Calculations on diffusion of the Si vacancy along the coincidence interface of tetragonal WSi2(110) with Si-terminated 3C-SiC(111) (4:9 surface unit cells, twist angle 0.2°, in-plane strain in SiC of -1.7% and -2.5%) with DFT (PBEsol) (remark: the same calculation in r2SCAN missed its lab check; an idealized interface) yield a segregation energy from the same defect in bulk WSi2 (negative if bound) of 0.20 eV.